Computed values

Crystal & System & Theory & Remark & Result \\
\hline
methylated a-SiO$_{2}$ (SiOCH model) with 2.8 Si-CH$_{3}$ and 1.4 OH per nm² & reaction C3H9Si* + HNMe2 → C5H15NSi + H* (HNMe2 = dimethylamine) at a full inhibitor layer of (dimethylamino)trimethylsilane (bound by SiMe3(NMe2) + H* → SiC3H9* + C2H7N; 0.7 per nm²), at a gas pressure of 10 Pa, in a 1.45 nm² simulation cell & transition-state theory on HSE06-D3(BJ)//r2SCAN+rVV10 & r2SCAN+rVV10 missed its lab check on layers' densities and losses; a higher saddle may lie on the way; one patch of a glass that a learned potential made; the slab may have a lower form & log₁₀ of the net reaction rate per surface site (s⁻¹) at 150 °C, side reactions ignored -11.6; log₁₀ of the net reaction rate per surface site (s⁻¹) at 250 °C, side reactions ignored -9.6; log₁₀ of the net reaction rate per surface site (s⁻¹) at 350 °C, side reactions ignored -8.2; log₁₀ of the net reaction rate per surface site (s⁻¹) at 450 °C, side reactions ignored -7.1 \\
clean (100)-oriented TiN surface & Mo(CO)6 adsorbed on a full inhibitor layer of iodoethane (bound by EtI → C2H5* + I*; 1.7 per nm²), slab cell with a surface area of 1.78 nm² & transition-state theory on optB88-vdW//r2SCAN+rVV10 & not checked against measurements; its electronic state is in doubt; with estimated vibrations & Arrhenius parameter E$_{a}$ of molecular desorption at 250 °C 1.34 eV; log10 of the molecular desorption rate constant in s⁻¹ at 150 °C 2.9; log10 of the molecular desorption rate constant in s⁻¹ at 250 °C 6.0; log10 of the molecular desorption rate constant in s⁻¹ at 350 °C 8.0 \\
bare Ru(0001) & reaction Hf(NMe2)4 → Hf(NMe2)3* + NMe2* (Hf(NMe2)4 = tetrakis(dimethylamido)hafnium) at a full inhibitor layer of butylsilane (bound by SiH3(nBu) → SiC4H10* + H2; 6.3 per nm²), less one molecule per cell,, 1.57 nm² cell, gas at 10 Pa & transition-state theory on optB88-vdW//r2SCAN+rVV10 & not checked against measurements; a surface atom is drawn up, over an unknown barrier; from a constrained structure, not a true saddle; the final products' energy is unknown; the reference layer relaxed to a lower form; with estimated vibrations & log₁₀ of the net reaction rate per surface site (s⁻¹) at 150 °C, side reactions ignored -76.6; log₁₀ of the net reaction rate per surface site (s⁻¹) at 250 °C, side reactions ignored -63.2; log₁₀ of the net reaction rate per surface site (s⁻¹) at 350 °C, side reactions ignored -54.1 \\
bare Cu(111) surface & reaction Hf(NMe2)4 → Hf(NMe2)3* + NMe2* (Hf(NMe2)4 = tetrakis(dimethylamido)hafnium) at a full inhibitor layer of isopropanol (bound by iPrOH → C3H7O* + ½ H2; 3.4 per nm²), at a gas pressure of 10 Pa, in a 1.48 nm² simulation cell & transition-state theory on optB88-vdW//r2SCAN+rVV10 & not checked against measurements; from a constrained structure, not a true saddle; the inhibitors move aside, over an unknown barrier; the product can fall back, so it assumes a further step that takes 1 s; with estimated vibrations & log₁₀ of the net reaction rate per surface site (s⁻¹) at 150 °C, side reactions ignored -34.5; log₁₀ of the net reaction rate per surface site (s⁻¹) at 250 °C, side reactions ignored -31.5; log₁₀ of the net reaction rate per surface site (s⁻¹) at 350 °C, side reactions ignored -29.4 \\
amorphous HfO$_{2}$ with 6.7 OH per 100 Å² of surface & reaction OH* + toluidine → C7H8N* + H2O (toluidine = p-toluidine), at a gas pressure of 10 Pa, in a 1.19 nm² simulation cell & transition-state theory on ωB97M-V//r2SCAN+rVV10 & not checked against measurements; one patch of a glass that a learned potential made & log10 k in s⁻¹ for the product desorption step at 250 °C 8.9 \\
bare W(110) & reaction C9H13O3Si* + H2O → SiPh(OMe)3 + OH* at a full inhibitor layer of trimethoxy(phenyl)silane (bound by SiPh(OMe)3 → SiC9H13O3* + ½ H2; 1.3 per nm²), 1.48 nm² cell & RPBE//r2SCAN+rVV10 & r2SCAN+rVV10 missed its lab check on layers' densities and losses; a higher saddle may lie on the way; crowded by its periodic images; some of the layer's molecules broke further as it was packed & apparent activation energy relative to the separated reactants 0.76 eV \\
hydroxylated rutile SnO2(110), with 4.7 terminal OH and 4.7 bridging OH per nm² & reaction O-H* + HfCl4 → O-HfCl3* + HCl at a full inhibitor layer of (dimethylamino)trimethylsilane (bound by SiMe3(NMe2) + H* → SiC3H9* + C2H7N; 2.3 per nm²), 1.29 nm² cell, gas at 10 Pa & transition-state theory on HSE06-D3(BJ)//r2SCAN+rVV10 & not checked against measurements; from a constrained structure, not a true saddle; sensitive to the slab's thickness; with estimated vibrations & log₁₀ of the net reaction rate per surface site (s⁻¹) at 150 °C, side reactions ignored -15.1; log₁₀ of the net reaction rate per surface site (s⁻¹) at 250 °C, side reactions ignored -12.4; log₁₀ of the net reaction rate per surface site (s⁻¹) at 350 °C, side reactions ignored -10.5 \\
amorphous Al$_{2}$O$_{3}$ with 7.2 OH per 100 Å² of surface & reaction O-H* + MoCl5 → O-MoCl4* + HCl at a full inhibitor layer of FC6H4NH2 (bound by FC6H4NH2 + OH* → C6H5NF* + H2O; 3.6 per nm²), slab cell with a surface area of 1.11 nm² & HSE06-D3(BJ)//r2SCAN+rVV10 & not checked against measurements; from a constrained structure, not a true saddle; one patch of a glass that a learned potential made; the adsorbed precursor is ionized, so this holds only at about one per cell; the slab has a lower form & surface reaction barrier starting from the adsorbed state 2.17 eV \\